LiBO2 (I-42d), gap: HSE06, wavelength: 589, thickness: 500
functional: r2SCAN with independent particles and HSE06's gap
spread in the absorption edge across light polarizations: 0.15 eV
linear absorption coefficient at a wavelength of 589 nm: 0.00 per μm
high-frequency dielectric constant ε_∞ in the independent-particle approximation: 2.72
Abbe number: 105.7

InSn2F5 (P-1), gap: G0W0, wavelength: 589, thickness: 500
functional: r2SCAN with independent particles and G0W0's gap
spread in the absorption edge across light polarizations: 0.23 eV
linear absorption coefficient at a wavelength of 589 nm: 0.00 per μm
maximum theoretical power conversion efficiency (PCE) of a solar absorber layer 500 nm thick: 0.0 %
high-frequency dielectric constant ε_∞ in the independent-particle approximation: 3.15
Abbe number: 25.2

ZnHfN2 (P3m1), gap: HSE06, wavelength: 589, thickness: 500
functional: r2SCAN with independent particles and HSE06's gap
spread in the absorption edge across light polarizations: 0.48 eV
linear absorption coefficient at a wavelength of 589 nm: 0.00 per μm
high-frequency dielectric constant ε_∞ in the independent-particle approximation: 6.80
Abbe number: 17.2

ScSI (Pmmn)
functional: r2SCAN+D4 with independent particles and HSE06's gap
spread in the absorption edge across light polarizations: 0.48 eV

ordered Na0.5Li0.5BeF3 (C2/c), gap: G0W0, wavelength: 157, thickness: 500
functional: r2SCAN with independent particles and G0W0's gap
spread in the absorption edge across light polarizations: 0.36 eV
linear absorption coefficient at a wavelength of 157 nm: 0.00 per μm
high-frequency dielectric constant ε_∞ in the independent-particle approximation: 1.73
Abbe number: 209.6

Al3AsSeS2 (Pm), gap: HSE06, wavelength: 589, thickness: 500
functional: r2SCAN with independent particles and HSE06's gap
spread in the absorption edge across light polarizations: 0.23 eV
linear absorption coefficient at a wavelength of 589 nm: 0.08 per μm
maximum theoretical power conversion efficiency (PCE) of a solar absorber layer 500 nm thick: 3.1 %
high-frequency dielectric constant ε_∞ in the independent-particle approximation: 5.65

Sr19Sn5Te24 (Pm), gap: HSE06, wavelength: 589, thickness: 500
functional: r2SCAN+rVV10 with independent particles and HSE06's gap
spread in the absorption edge across light polarizations: 1.15 eV
linear absorption coefficient at a wavelength of 589 nm: 9.01 per μm
maximum theoretical power conversion efficiency (PCE) of a solar absorber layer 500 nm thick: 30.1 %
high-frequency dielectric constant ε_∞ in the independent-particle approximation: 7.80

β-B2O3 (Cmc21), gap: HSE06, wavelength: 589, thickness: 500
functional: r2SCAN with independent particles and HSE06's gap
spread in the absorption edge across light polarizations: 0.24 eV
linear absorption coefficient at a wavelength of 589 nm: 0.00 per μm
high-frequency dielectric constant ε_∞ in the independent-particle approximation: 2.77
Abbe number: 119.0